DFT results

| crystal | symmetry | case | theory | remark | result |
|---|---|---|---|---|---|
| clean Al(111) surface after uptake of 14.5 F atoms/nm² | - | in-plane supercell area: 0.83 nm2 | r²SCAN+rVV10 | a rebuilt layer, which a real surface needn't reach; from a provisional projection | mean ICOHP of the intact back bonds to Al before the modification (surface Al bonded to 1 F of the added atoms) -1.91 eV; mean ICOHP of the intact back bonds to Al after the modification (surface Al bonded to 1 F of the added atoms) -2.16 eV |
| C | Fd-3m, no. 227 | interstitial Zn (Zn_i), charge state -1, 1 unpaired electron | DFT-PBEsol | from a small supercell, whose images affect the defect strongly | distance from Zn to C (the nearest C) 1.74 Å; stretching force constant between Zn and C (the nearest C) 28.2 eV/Å²; distance from Zn to C (the 2nd nearest C) 1.75 Å; stretching force constant between Zn and C (the 2nd nearest C) 23.7 eV/Å²; distance from Zn to C (the 3rd nearest C) 1.77 Å; stretching force constant between Zn and C (the 3rd nearest C) 24.6 eV/Å² |
| low-density non-crystalline InGaZnO4 (mass density 5.53 g/cm³) | - | 24 Ga atoms, quenched sample no. 5, free of defects | DFT-r2SCAN | not checked against measurements; a learned potential made the glass | mean initial-state Ga 1s binding-energy shift (of the 21 bonded to 4 O, relative to the mean of all) 0.00 eV; mean initial-state Ga 1s binding-energy shift (of the 3 bonded to 5 O, relative to the mean of all) -0.01 eV |
| amorphous HfO2 with 6.7×10¹⁴ OH/cm² | - | reaction O-H* + HfCl4 → O-HfCl3* + HCl (first ligand exchange), 1.19 nm² simulation cell | transition-state theory on rev-vdW-DF2//r²SCAN+rVV10 | r2SCAN+rVV10 missed its lab check on barriers; one patch of a glass that a learned potential made; the products lie above the transition state | log10 of the rate constant of crossing the barrier in s⁻¹ (from the adsorbed state, 100 °C) -0.8; log10 of the rate constant of crossing the barrier in s⁻¹ (from the adsorbed state, 200 °C) 1.9; log10 of the rate constant of crossing the barrier in s⁻¹ (from the adsorbed state, 300 °C) 3.7; log10 of the rate constant of crossing the barrier in s⁻¹ (from the adsorbed state, 400 °C) 5.0 |